DFT results

compound  symmetry  system  method  remark  E_f [eV]
YSc₂GaN₄  Pm, monoclinic  neutral vacant N site (Vac(N)) (next to 1 Ga, 1 Sc and 2 Y), 32-atom cell, chemical potentials of the pure elements  rev-vdW-DF2  doubtful: it includes the strain energy of another functional's geometry  3.41
Ga7AlP8  Pm  neutral P vacancy (site 3 of 6), 32-atom cell, from the pure elements  r2SCAN meta-GGA  -  4.02
HfPd₁₄Ag  P4/mmm, tetragonal  neutral Hf antisite on the Pd site (Hf(Pd)) (site 2 of 5), 32-atom cell, chemical potentials of the pure elements  DFT (PBEsol)  -  -3.31
Ga2AlSb3  P63mc  neutral Ga vacancy (site 2 of 2), 36-atom cell, from the pure elements  vdW-DF3-opt2  doubtful: it includes the strain energy of another functional's geometry  1.78
LiLa2AuO2Te2  P-4m2  neutral La-on-Au antisite, 32-atom cell, from the pure elements  vdW-DF-cx  doubtful: it includes the strain energy of another functional's geometry  -0.80
Sc₃Pd₁₂Sn  P4/mmm, tetragonal  neutral vacant Pd site (Vac(Pd)) (site 5 of 5), 32-atom cell, chemical potentials of the pure elements  r2SCAN meta-GGA  -  1.40
LiSrP  P63/mmc  neutral P interstitial, 24-atom cell, from the pure elements  SOGGA  -  1.42
La₃Pd  Cmcm, orthorhombic  neutral La self-interstitial (Laᵢ), supercell of 24 atoms, under palladium-rich conditions  HSE06 hybrid DFT  doubtful: it includes the strain energy of another functional's geometry  2.31